Q: What does AM05 give for Li2Pb5 (space group P4/mbm)?
A: The theoretical band gap is 0.00 eV.

Task: estimate the rev-vdW-DF2 result for ZnCd2Se3 (space group I4/mmm) (remark: doubtful).
Answer: density of states within about 0.2 eV of the Fermi level 0.236 states/eV per atom

Q: What does PBE+D3(BJ) give for GaAgSSe (space group R3m)?
A: The density of states within about 0.2 eV of the Fermi level is 0.824 states/eV per atom and the mean Fermi velocity is 3.547 10⁵ m/s.

Q: What does DFT (PBE) give for ZnHf4Si (space group I422) (-2% uniaxial strain along [110])?
A: The lattice constant a is 6.568 Å, the lattice constant c is 5.296 Å, the density is 11.74 g/cm³, the mean distance to the nearest neighbour is 2.759 Å, the shortest distance from Zn to its first shell of neighbours is 2.648 Å and the longest distance from Zn to its first shell of neighbours is 2.830 Å.

Q: What does DFT (LDA) give for InGa5Al2N8 (space group P-42m)?
A: The theoretical smallest direct gap is 1.950 eV.

Task: estimate the vdW-DF2 result for ZnCd2NiMg2 (space group F222) (-1% uniaxial strain along [100]).
Answer: density of states within about 0.4 eV of the Fermi level 0.345 states/eV per atom, energy relative to the unstrained cell 0.494 meV/atom and uniaxial stress, positive in tension -0.706 GPa

Task: estimate the DFT (PBE) result for Co2Si (space group Pnma) (spins alternating (010) planes).
Answer: density of states within about 0.4 eV of the Fermi level 1.039 states/eV per atom, largest spin moment on one atom 0.000 μB and energy relative to the ferromagnetic start 5.01 meV per Co atom

Q: What does rev-vdW-DF2 give for HfSSe (space group P3m1) (+3% shear strain between [0001] and [1-100])?
A: The energy relative to the unstrained cell is 0.711 meV/atom and the shear stress is 0.311 GPa.